First-principles data

We ran optB88-vdW//rev-vdW-DF2 on SiH₂I on Co/Si-terminated CoSi(100) with 3.2 Me-amd nm⁻² preadsorbed (1.56 nm² cell, Me-amd: N,N'-dimethylacetamidinate) (remark: the same calculation in rev-vdW-DF2 missed its lab check on clean surfaces; the layer has a lower arrangement that the search missed) and found that its formation energy (against SiH4(g), HI(g) and H2(g)) is -1.60 eV.